Formula, System, Functional, Remark, Result
atomic O adlayer on Al-terminated NiAl(100), periodic surface cell of 1.0 square nanometres, rev-vdW-DF2, "not checked against measurements; the surface itself rearranges; lies above a mixture of thinner and denser layers in rev-vdW-DF2; may be far too high, as forms that rebuild the surface were set aside", "mean formation energy per adsorbate (9.0 per nm², against O2(g)) -4.55 eV; mean formation energy per adsorbate (10.0 per nm², against O2(g)) -4.47 eV"
CH adsorbed on Ir(100), periodic surface cell of 1.19 square nanometres, RPBE//rev-vdW-DF2, -, "mean formation energy per adsorbate (0.8 per nm², against CH4(g) and H2(g)) 0.57 eV; mean formation energy per adsorbate (3.4 per nm², against CH4(g) and H2(g)) 0.57 eV; mean formation energy per adsorbate (5.0 per nm², against CH4(g) and H2(g)) 0.64 eV; mean formation energy per adsorbate (6.7 per nm², against CH4(g) and H2(g)) 0.69 eV; mean formation energy per adsorbate (7.6 per nm², against CH4(g) and H2(g)) 0.83 eV; mean formation energy per adsorbate (8.4 per nm², against CH4(g) and H2(g)) 0.95 eV"
atomic C adlayer on Al-terminated Ni₂Al₃(101̄1), periodic surface cell of 1.21 square nanometres, rev-vdW-DF2, not checked against measurements; lies above a mixture of thinner and denser layers in rev-vdW-DF2, "mean formation energy per adsorbate (5.0 per nm², against CH4(g) and H2(g)) 1.70 eV"
SiCl adsorbed on Rh(100), periodic surface cell of 1.16 square nanometres, r2SCAN+rVV10//rev-vdW-DF2, "a forced packing, past saturation", "mean formation energy per adsorbate (12.0 per nm², against SiH4(g), HCl(g) and H2(g)) -2.67 eV; mean formation energy per adsorbate (13.8 per nm², against SiH4(g), HCl(g) and H2(g)) -1.95 eV"
an adlayer of atomic F on Al/Cu-terminated η2-CuAl(001) (axes b < c < a), 1.23 nm² cell, RPBE//rev-vdW-DF2, not checked against measurements, "mean formation energy per adsorbate (0.8 per nm², against F2(g)) -4.42 eV; mean formation energy per adsorbate (2.4 per nm², against F2(g)) -4.34 eV; mean formation energy per adsorbate (4.1 per nm², against F2(g)) -4.26 eV"
atomic-F-covered Al-terminated D023-ZrAl₃(110) surface, periodic surface cell of 1.47 square nanometres, RPBE//rev-vdW-DF2, not checked against measurements; lies above a mixture of thinner and denser layers in rev-vdW-DF2, "mean formation energy per adsorbate (4.1 per nm², against F2(g)) -4.14 eV; mean formation energy per adsorbate (6.1 per nm², against F2(g)) -4.09 eV"